Calculations on ordered WS₀.₇₅Se₁.₂₅ [P3m1] (-1.5% (0001) biaxial strain) with PBE+D3(BJ) yield a cell parameter a of 3.181 angstrom, a unit-cell edge length c of 25.17 angstrom, a mass density of 9.234 g/cm^3, a ⟨dNN⟩ of 2.463 angstrom, a shortest W–neighbor distance in the first coordination shell of 2.405 angstrom and a maximum distance from W to its first-shell neighbors of 2.525 angstrom.

Calculations on Mg₂ZnO₃ [P3̄m1] (+1% (112̄0) biaxial strain) with rigid-ion Morse (force field) yield a volume of 9.5 Å^3/atom.

With PBE+D3(BJ), we obtain for LaIBr [P6₃mc] a mass density of 5.330 g/cm^3 and a ⟨dNN⟩ of 3.107 angstrom.

Calculations on SiAl₇ [P4/mmm] with PET-OMat-S (machine-learned potential) (remark: without LO-TO splitting) yield a highest Γ-point phonon frequency of 319 1/cm.